With DFT (LDA), we obtain for a Ti substitutional on Cr (Ti(Cr)) (site 2 of 2) in Cr3C2 in Cmcm, No. 63 (1 out of 18) an electronic density of states near the Fermi level (within about 0.4 eV) of 0.760 states/eV per atom.

With HISS, we obtain for a neutral vacant Pt site (Va(Pt)) (site 2 of 4) in Sc2TiPt9 in P4/mmm, No. 123 (24 atoms per supercell) an electronic density of states near the Fermi level (within about 0.4 eV) of 0.374 states/eV per atom.

Calculations on Zn substituting for Ge in V6SnGe in Pm-3 (1 in 4) with hybrid DFT (HSE06) yield an electronic density of states near the Fermi level (within about 0.4 eV) of 0.832 states/eV per atom.

Calculations on Mn substituting for Rh (4-fold site) in La2Rh3CuAl4 in P-4m2 (1 in 12) with DFT (r2SCAN) yield an electronic density of states near the Fermi level (within about 0.4 eV) of 0.676 states/eV per atom, a spin polarization near EF of 2.06 %, a net μ_spin per cell of 3.577 μB and a maximum site-projected spin moment of 3.877 μB.

Calculations on Li2ZrCoCu2Al3 in Amm2 with HISS+SOC yield an electronic density of states near the Fermi level (within about 0.4 eV) of 0.371 states/eV per atom.

With HISS, we obtain for In4BiTe3 in I4/mmm, No. 139 an electronic density of states near the Fermi level (within about 0.4 eV) of 0.308 states/eV per atom.

With vdW-DF3-opt2, we obtain for BaPd2Al in R-3m, No. 166 an electronic density of states near the Fermi level (within about 0.4 eV) of 0.456 states/eV per atom.

Calculations on neutral Al on the Au site (Al(Au)) (site 2 of 3) in Ba4Au3Al in Pmm2, No. 25 (32 atoms per supercell) with DFT-PBEsol yield an electronic density of states near the Fermi level (within about 0.4 eV) of 0.812 states/eV per atom.

Calculations on a Cr substitutional on Al (Cr(Al)) in 211 MAX phase V2AlC (25% Cr substitution) with DFT-PBEsol yield an electronic density of states near the Fermi level (within about 0.4 eV) of 0.577 states/eV per atom.

With r²SCAN+D3(BJ)-ATM, we obtain for a Se substitutional on S (Se(S)) (site 1 of 2) in BaTi4S8 in R-3m, No. 166 (12.5% Se substitution) an electronic density of states near the Fermi level (within about 0.4 eV) of 0.527 states/eV per atom.

With DFT (r2SCAN), we obtain for a neutral Sn vacancy in Ti3SnN in Cmcm (30-atom cell) an electronic density of states near the Fermi level (within about 0.4 eV) of 0.667 states/eV per atom.

Calculations on Sc6FeCoAg4 in Amm2 with DFT-PBEsol yield an electronic density of states near the Fermi level (within about 0.4 eV) of 0.774 states/eV per atom and a mixing enthalpy with respect to Cmmm Sc3CoAg2 and Cmmm Sc3FeAg2 of 0.188 meV/atom.

Calculations on a neutral Cu-on-Pd antisite (next to 2 Cu, 3 In and 7 Pd) in Pd4CuIn in C2/m (36-atom cell) with HISS yield an electronic density of states near the Fermi level (within about 0.4 eV) of 0.241 states/eV per atom.

Calculations on a neutral C interstitial defect (C(i)) in Hf2Pd9Bi in P4/mmm, No. 123 (24 atoms per supercell) with DFT (r2SCAN) yield an electronic density of states near the Fermi level (within about 0.4 eV) of 0.402 states/eV per atom.

Calculations on a neutral Pd vacancy in IrPd2Te6 in P-31m (27-atom cell) with DFT-PBEsol yield an electronic density of states near the Fermi level (within about 0.4 eV) of 0.398 states/eV per atom.

Calculations on a Cr substitutional on Nb (Cr(Nb)) in Cr3Si-type Nb3Pt (1 out of 24) with DFT-PBEsol yield an electronic density of states near the Fermi level (within about 0.4 eV) of 1.075 states/eV per atom, a spin polarization near EF of 1.11 %, a net μ_spin per cell of 2.104 μB and a maximum site-projected spin moment of 1.629 μB.

With SG4, we obtain for an Al substitutional on Si (Al(Si)) in Rh2Si in Pnma, No. 62 (1 out of 8) an electronic density of states near the Fermi level (within about 0.4 eV) of 0.673 states/eV per atom.

Calculations on a Tl substitutional on In (Tl(In)) (site 2 of 4) in RhIn5 in Pmma, No. 51 (1 out of 20) with hybrid DFT (HSE06) yield an electronic density of states near the Fermi level (within about 0.4 eV) of 0.298 states/eV per atom.

Calculations on a Pb substitutional on Ga (Pb(Ga)) in Mn2Fe4Ga2C in P4/mmm, No. 123 (25% Pb substitution) with hybrid DFT (HSE06) yield an electronic density of states near the Fermi level (within about 0.4 eV) of 0.272 states/eV per atom, a spin polarization near EF of -29.11 %, a net μ_spin per cell of 38.26 μB and a maximum site-projected spin moment of 3.670 μB.

Calculations on a Nb substitutional on W (Nb(W)) in ordered W0.5Mo0.5Pd2 in P4/mmm, No. 123 (1 out of 9) with DFT (r2SCAN) yield an electronic density of states near the Fermi level (within about 0.4 eV) of 0.716 states/eV per atom.

Calculations on Au substituting for As in Cu3AsS4 in I-42m (1 in 4) with DFT-PBEsol yield an electronic density of states near the Fermi level (within about 0.4 eV) of 0.413 states/eV per atom.

Calculations on a Sb substitutional on Ge (Sb(Ge)) in Ti5Ge3 in P-31m, No. 162 (1 out of 18) with r²SCAN+SOC yield an electronic density of states near the Fermi level (within about 0.4 eV) of 0.693 states/eV per atom.

Calculations on WPt3 in I4/mmm with SOGGA yield an electronic density of states near the Fermi level (within about 0.4 eV) of 0.655 states/eV per atom.

With DFT (r2SCAN), we obtain for neutral Au on the Mg site (Au(Mg)) in Mg3AuN in Pm-3m, No. 221 (40 atoms per supercell) an electronic density of states near the Fermi level (within about 0.4 eV) of 0.301 states/eV per atom.